compound	symmetry	system	observed	functional	remark	result
ordered Sc$_{0.5}$Ga$_{0.5}$N	#166	-	-	DFT (r2SCAN)	without LO-TO splitting	ω$_{max}$(Γ) 657 cm-1
Se	#166	-	Se (P3121): band gap = 1.8 eV (0 K)	HSEsol	-	calculated energy band gap 0.00 eV
D1a WNi$_4$	-	-	-	DFT (LDA)	-	DOS near E$_F$ (about ±0.2 eV) 0.889 states/eV per atom
BaTaO$_3$	#221	-	-	DFT (r2SCAN)	-	DOS near E$_F$ (about ±0.2 eV) 0.236 states/eV per atom; Voigt–Reuss–Hill shear modulus 101.7 GPa; E$_{VRH}$ 260.0 GPa; c$_{11}$ 377.0 GPa; c$_{12}$ 105.3 GPa; c$_{44}$ 83.62 GPa
Zr$_2$FeIn$_3$	#194	-	-	MACE-MPA-0 (machine-learned potential)	not the ground state	compression modulus 87 GPa
ZnSnSCl$_2$	#63	+1.6% [001] uniaxial strain, lateral dimensions fixed	-	rev-vdW-DF2	-	calculated smallest valence-to-conduction band gap at the same k-point 2.381 eV
Ir$_3$Cu	#139	-	-	MACE-MPA-0 (machine-learned potential)	without LO-TO splitting	ω$_{max}$(Γ) 180 cm-1
AlBiO$_3$	#12	-	-	hybrid DFT (HSE06)	-	calculated smallest valence-to-conduction band gap at the same k-point 4.022 eV; median optical transition energy 7.802 eV
Lu8AsP3Sb4	I4/mmm	-	-	hybrid DFT (HSE06)	-	DOS near E$_F$ (about ±0.4 eV) 0.081 states/eV per atom
Nb$_3$TiSi$_2$Sn$_2$	#156	-	-	PET-OMAD-S (machine-learned potential)	-	Voigt–Reuss–Hill shear modulus 54.72 GPa; E$_{VRH}$ 142.7 GPa; c$_{11}$ 157.7 GPa; c$_{12}$ 84.00 GPa; c$_{13}$ 112.0 GPa; c$_{33}$ 172.0 GPa
Pd$_3$Ni$_3$Ag$_2$AuSn$_6$	#146	(10-10) plane strained biaxially by +1%	-	HSEsol	-	volume per atom 17.6 Å³ per atom
PbHg$_4$SeTe$_4$	#44	-	-	optB88-vdW	-	directionally averaged hole effective mass (harmonic mean) 2.079 m₀